DFT results

crystal  case  theory  remark  harmonic vibrational frequency of the O-H stretch [cm^-1]  d(O–H) [Å]  Bader charge of H [e]
H interstitial in amorphous In-Mg-O (In:Mg = 5:1)  +1 charge state, hydroxyl O coordinated to Mg (2.07 Å), In (2.22 Å) and Mg (2.41 Å), H 2.03 Å from its second-nearest O  r²SCAN  a learned potential made the glass; this method's wavenumbers just missed their lab check  3442  0.982  0.58
H interstitial in amorphous In-Si-O (In:Si = 14:1)  q = -1, O–H group with O–In = 2.13, 2.23, 2.48 Å and H···O = 1.91 Å to the next O  r²SCAN  a learned potential made the glass; this method's wavenumbers just missed their lab check  3405  0.981  0.59
H interstitial in amorphous In-Nb-O (In:Nb = 5:1)  q = -1, O–H group with O–In = 2.22, 2.27, 2.32 Å and H···O = 1.64 Å to the next O  r²SCAN  a learned potential made the glass; this method's wavenumbers just missed their lab check  3101  0.992  0.59
H interstitial in amorphous Ga-Zn-O (Ga:Zn = 1:5)  hydroxyl form, q = +1, O bound to Ga/Zn at 1.93/2.10 Å, next-closest O to H 1.68 Å away  r²SCAN  a learned potential made the glass; this method's wavenumbers just missed their lab check  3210  0.991  0.62
interstitial H in amorphous Sn-Zn oxide (Sn:Zn = 1:1)  charge +1, as a hydroxyl whose O is bonded to Sn at 2.04 Å, Zn at 2.14 Å, Zn at 2.16 Å, with the next O 1.7 Å from H  r²SCAN  a learned potential made the glass; this method's wavenumbers just missed their lab check  2996  1.002  0.63
interstitial H in amorphous InGaZnO4 of low density (5.53 g/cm³)  charge +1, as a hydroxyl whose O is bonded to Ga at 1.95 Å, Zn at 1.98 Å, with the next O 1.64 Å from H  r²SCAN  a learned potential made the glass; this method's wavenumbers just missed their lab check  3004  1.002  0.61
interstitial H in amorphous In-Y oxide (In:Y = 5:1)  charge +1, as a hydroxyl whose O is bonded to In at 2.21 Å, In at 2.34 Å, In at 2.48 Å, with the next O 1.92 Å from H  r²SCAN  a learned potential made the glass; this method's wavenumbers just missed their lab check  3358  0.984  0.57
interstitial H in amorphous In-Sn-Zn-O with an In:Sn:Zn atomic ratio of 3:1:2  hydroxyl form, q = -1, O bound to Zn/Sn at 1.99/2.08 Å, next-closest O to H 1.69 Å away  r²SCAN  a learned potential made the glass; this method's wavenumbers just missed their lab check  2950  1.004  0.64
H interstitial in amorphous In-Sn-O (In:Sn = 5:1)  q = +1, O–H group with O–In = 2.21, 2.32, 2.57 Å and H···O = 2.0 Å to the next O  r²SCAN  a learned potential made the glass; this method's wavenumbers just missed their lab check  3534  0.978  0.61
H interstitial in amorphous Sn-Zn-O (Sn:Zn = 2:1)  +1 charge state, hydroxyl O coordinated to Zn (2.07 Å), Sn (2.15 Å) and Zn (2.22 Å), H 2.26 Å from its second-nearest O  r²SCAN  a learned potential made the glass; this method's wavenumbers just missed their lab check  3648  0.970  0.58
H interstitial in amorphous In-Ti-O (In:Ti = 5:1)  -1 charge state, OH with O bonded to Ti (2.12 Å) and In×2 (2.17/2.20 Å), d(H···O) = 1.46 Å to the next O  r²SCAN  a learned potential made the glass; this method's wavenumbers just missed their lab check  2696  1.013  0.61
interstitial H in amorphous In-W-Zn-O with an In:W:Zn atomic ratio of 3:1:2  q = -1, O–H group with O–In = 2.20, 2.22, 2.36 Å and H···O = 1.84 Å to the next O  r²SCAN  a learned potential made the glass; this method's wavenumbers just missed their lab check  3464  0.978  0.60
interstitial H in amorphous In-Hf oxide (In:Hf = 5:1)  charge -1, as a hydroxyl whose O is bonded to In at 2.19 Å, In at 2.21 Å, In at 2.22 Å, with the next O 1.54 Å from H  r²SCAN  a learned potential made the glass; this method's wavenumbers just missed their lab check  2346  1.037  0.62
interstitial H in amorphous In-Sn-Zn oxide (In:Sn:Zn = 4:1:1)  charge +1, as a hydroxyl whose O is bonded to In at 2.18 Å, In at 2.21 Å, In at 2.28 Å, with the next O 1.38 Å from H  r²SCAN  a learned potential made the glass; this method's wavenumbers just missed their lab check  2360  1.035  0.62
H interstitial in amorphous In-W-O (In:W = 14:1)  q = +1, O–H group with O–In = 2.19, 2.23, 2.26 Å and H···O = 1.8 Å to the next O  r²SCAN  a learned potential made the glass; this method's wavenumbers just missed their lab check  3295  0.988  0.61
interstitial H in amorphous In2O3 (in cells of 150 atoms)  q = +1, hydroxyl site: O coordinated by In (2.15 Å), In (2.21 Å), next O 2.17 Å away from H  r²SCAN  a learned potential made the glass; this method's wavenumbers just missed their lab check  3695  0.968  0.58